{"formula": "gas-phase reaction AlH2(iPr) → AlH + C3H8", "xc": "r2SCAN-D4//PBE0-D3(BJ)", "remark": "not checked against measurements", "reaction enthalpy at 298 K [kJ/mol]": 111.3}
{"formula": "amorphous Si42C10O64 cell representing H-free SiOC with 9 at.% C", "case": "one HCl molecule, transition state at the bottleneck of one cell, in a ring of 8 Si, 2 C and 6 O atoms, centered 1.79 Å from the nearest atom of the unperturbed glass, shortest contact H–O 1.58 Å", "xc": "r2SCAN+rVV10", "remark": "the glass is a bond-switching model; for the intact gas, which may also react with the glass", "Bader charge of the molecule [e]": -0.02, "bond length in the molecule [Å]": 1.333, "largest displacement of an atom of the glass [Å]": 0.80, "strain energy of the glass [eV]": 2.65}
{"formula": "a-In–Ga–Zn–O with cation ratio In:Ga:Zn = 2:1:2", "case": "O atom (neighbours Zn at 1.89 Å (which has 4 O), Zn at 1.94 Å (4 O), In at 2.08 Å (5 O)), defect-free, melt-quenched sample 1, broadened by 1 eV, energy scale aligned to the experimental peak of ZnO", "xc": "LAK with a full core hole on r2SCAN geometries", "remark": "such values missed their lab check; a learned potential made the glass", "onset of the O K-edge absorption (where the cross-section reaches 0.25 Mb) [eV]": 531.32, "centroid of the O K-edge absorption (over 528 to 548 eV) [eV]": 538.19, "peak energy of the O K-edge absorption (1st of 3 peaks) [eV]": 534.8, "peak energy of the O K-edge absorption (2nd of 3 peaks) [eV]": 536.7, "peak energy of the O K-edge absorption (3rd of 3 peaks) [eV]": 540.6}
{"formula": "one H2O molecule on free-standing monolayer h-BN with a triangular nine-atom hole (six B and three N) whose 9 rim atoms each carry one H", "xc": "r2SCAN+rVV10", "remark": "r2SCAN+rVV10 missed its lab check on the few such cases measured", "adsorption energy (in its physisorption well on the way in, negative if bound) [eV]": -0.530, "energy relative to the free gas (in its well within the opening) [eV]": -0.53, "adsorption energy (in its physisorption well on the way out, negative if bound) [eV]": -0.450}
{"formula": "β-silicon nitride", "case": "Sb_N defect, charge -3, spin 1/2, on the N site with 3 Si at a mean 1.74 Å, about C1 symmetry, nucleus: Si with 3 N at 1.82 to 1.84 Å and 1 Si at 2.40 Å, 3.04 Å from the atom with the most spin", "xc": "DD-PBE0 on HSE06 geometries", "remark": "this charge is never the stable one", "net spin on the atom (in its Voronoi cell) [electrons]": 0.102}
{"formula": "β-Ga2O3", "sg": "C2/m", "case": "Sc on Ga's site, charge 0, on the Ga site with 6 O at 1.94 to 2.07 Å, atom: O with 3 Ga at 1.86 to 2.07 Å and 1 Sc at 2.13 Å, 2.1 Å from the defect", "xc": "HSE06 ΔSCF on r2SCAN geometries", "remark": "such values missed their lab check", "core-level O 1s binding-energy shift (relative to the same site in the perfect crystal) [eV]": -0.16, "core-level O 1s binding-energy shift (relative to the mean over O's sites in the perfect crystal) [eV]": -0.06}
{"formula": "gaseous InMe2(NiPr2)⁻", "case": "doublet, anion of: (diisopropylamido)dimethylindium", "xc": "ωB97X-D3(BJ)", "zero-point energy [eV]": 7.171}
{"formula": "splitting of a free GaHCl molecule into neutral GaH and Cl fragments", "xc": "PBE0-D3(BJ)//ωB97X-D3(BJ)", "remark": "not checked against measurements", "bond dissociation energy at 0 K [eV]": 3.01}
{"formula": "amorphous Al2O3 surface bearing 7.2 OH groups per nm²", "case": "reaction O-H* + WOCl4 → O-WOCl3* + HCl, 1.11 nm² surface unit cell", "xc": "r2SCAN+rVV10", "remark": "not checked against measurements; one patch of a glass that a learned potential made; other bonds change too; the slab has a lower form", "reaction energy (from the separated reactants to the adsorbed products) [eV]": -1.77, "reaction energy (from the separated reactants to the separated products) [eV]": -1.25, "desorption energy of the gaseous product [eV]": 0.52}
{"formula": "V_O in a-In-Ga-Zn-O (In:Ga:Zn = 1:1:2)", "case": "realization no. 3 of the 162-atom cell, electron chemical potential at the CBM, atomic reference ½O2", "xc": "DFT (r2SCAN)", "remark": "a learned potential made the glass; not checked against measurements", "lowest formation energy plus long-range migration barrier (charge +2) [eV]": 3.32}
{"formula": "Hf_In-H complex near the a-HfO2/a-In2O3 interface", "case": "3.0 Å deep in a-In2O3, measured from interface 1", "xc": "hybrid DFT (HSE06)", "remark": "one site in one model; not checked against measurements", "binding energy (positive if bound) relative to a free H atom (charge +2 before and after) [eV]": 5.16, "binding energy (positive if bound) relative to a free H atom (Fermi level at the CBM of amorphous In2O3) [eV]": 3.64}
{"formula": "amorphous InGaZnO4 of low density (5.53 g/cm³)", "case": "In atom (neighbours O at 2.09, 2.17, 2.20, 2.23 and 2.56 Å; nearest metal Ga at 2.95 Å; 1.97 Å from the defect) at an O vacancy (charge +1; the missing O was bonded to 2 In and 1 Ga; nearest metals In at 2.0 Å, Ga at 2.0 Å, In at 2.7 Å, Ga at 2.9 Å and Zn at 3.3 Å)", "xc": "HSE06 on r2SCAN geometries", "remark": "not checked against measurements; a learned potential made the glass; this method's Ga and In couplings were 30 to 70% too small in two measured radicals; the isotropic part lacks core polarization; this form is never the stable one in HSE06", "isotropic ¹¹⁵In hyperfine coupling [MHz]": 1583, "principal ¹¹⁵In hyperfine value (smallest in size) [MHz]": 1509, "principal ¹¹⁵In hyperfine value (middle in size) [MHz]": 1516, "principal ¹¹⁵In hyperfine value (largest in size) [MHz]": 1725}